Simulation summary

Q: What does PBEsol give for ZnNi5 in Cmmm (-3% uniaxial strain along [100])?
A: The density of states within about 0.2 eV of the Fermi level is 1.271 states/eV per atom, the spin polarisation near the Fermi level is -55.77 %, the largest spin moment on one atom is 0.431 μB, the energy relative to the unstrained cell is 4.249 meV/atom and the uniaxial stress, positive in tension is -4.045 GPa.